Calculations on O_i in a-InGaZnO4 (quench rate 3 K/ps) (at a site where it rests at charge 0 as a peroxide ion, with O bonded to Zn at 2.08 Å, Ga at 2.20 Å, Zn at 2.21 Å, and O bonded to Ga at 1.93 Å, In at 2.20 Å) with DD-PBE0 (remark: a learned potential made the glass; not checked against measurements, and a related check on crystals missed; a single hole may be bound too weakly; one site in one model) yield a transition level below conduction band (0/-1) of 1.13 eV, a transition level below conduction band (-1/-2) of 1.07 eV, a transition level above valence band (0/-1) of 2.30 eV and a transition level above valence band (-1/-2) of 2.36 eV.